Within r2SCAN, a neutral arsenic-site vacancy (site 2 of 3) in trigonal Ta5NbAs3P3 (space group P3m1) (36-site supercell) is found to have an average nearest-neighbor outward relaxation at the defect site of -0.030 Å and a largest host-atom relaxation distance of 0.044 Å.
A neutral strontium-site vacancy in cubic SrPdAg4 (space group F-43m) (24-site supercell) was studied in r2SCAN, where its average nearest-neighbor outward relaxation at the defect site equals 0.018 Å and its largest host-atom relaxation distance equals 0.227 Å.
Within r2SCAN, a neutral antimony-site vacancy in trigonal Zr4Sb2AsP (space group P-3m1) (32-site supercell) is found to have an average nearest-neighbor outward relaxation at the defect site of 0.047 Å and a largest host-atom relaxation distance of 0.066 Å.
Within r2SCAN, a neutral titanium-site vacancy (site 3 of 3) in rhombohedral Ti5C3P2 (space group R-3m) (40-site supercell) is found to have an average nearest-neighbor outward relaxation at the defect site of 0.096 Å and a largest host-atom relaxation distance of 0.096 Å.
A neutral molybdenum-site vacancy in monoclinic Mo3N2 (space group C2/c) (30-site supercell) was studied in r2SCAN, where its average nearest-neighbor outward relaxation at the defect site equals 0.062 Å and its largest host-atom relaxation distance equals 0.100 Å.
Within r2SCAN+D3(BJ), a neutral tellurium-on-selenium antisite (site 3 of 7) in monoclinic Pt5Se7Te3 (space group Cm) (45-site supercell) is found to have an average nearest-neighbor outward relaxation at the defect site of 0.029 Å and a largest host-atom relaxation distance of 0.048 Å.
A neutral As-on-Se antisite in Tl3AsSe3 (space group R3m) (28-atom cell) was studied in r2SCAN, where its average nearest-neighbor outward relaxation at the defect site equals -0.012 Å and its largest host-atom relaxation distance equals 0.102 Å.
A neutral strontium-site vacancy in hexagonal SrPd2Ga (space group P6_3/mmc) (32-site supercell) was studied in r2SCAN, where its average nearest-neighbor outward relaxation at the defect site equals -0.004 Å and its largest host-atom relaxation distance equals 0.098 Å.